Calculated properties

## Nb-doped ZnO (P63mc, 1.39% of Zn sites substituted, 5.9×10²⁰ cm⁻³), periodic array of neutral dopants, at the undoped r2SCAN lattice, site symmetry m, no spin-orbit coupling
LAK on r2SCAN geometries results
remark: not checked against measurements; another form is close in energy, and other methods may prefer it
first moment of the lowest minority-spin Nb d conduction-band level above the VBM: 3.44 eV
E_min(Nb d, minority spin, CB) − E_VBM: 3.32 eV
lowest minority-spin Nb d CB resonance, upper edge above Ev: 3.52 eV
lowest minority-spin CB Nb d level occupation: 0.0 %
percentage of the lowest minority-spin Nb d level in the conduction band residing on Nb: 69 %